Ta$_{3}$W$_{2}$Mo (P4/mmm) by HSE06 hybrid DFT → volume per atom 17 Å³/atom
PdCu2Al3 (P4/mmm) by r2SCAN+rVV10 → volume per atom 13 Å³/atom
Sn2PtS3Se3 (Cm), +2% biaxial strain in the (001) plane by rVV10 → volume per atom 24 Å³/atom
In$_{2}$GaBSb$_{2}$P$_{2}$ (Pmm2) by DFT (PBEsol) → volume per atom 24 Å³/atom
FeSi-type PtAl by HISS → volume per atom 14 Å³/atom
Be4Se3O (P-43m) by r2SCAN+rVV10 → volume per atom 14 Å³/atom
Sc$_{2}$ZnAl$_{3}$ (R-3m) by DFT (PBEsol) → volume per atom 17 Å³/atom
Ag2ZnTiS2Te2 (#42) by PET-OMAD-S (machine-learned potential) → volume per atom 25 Å³/atom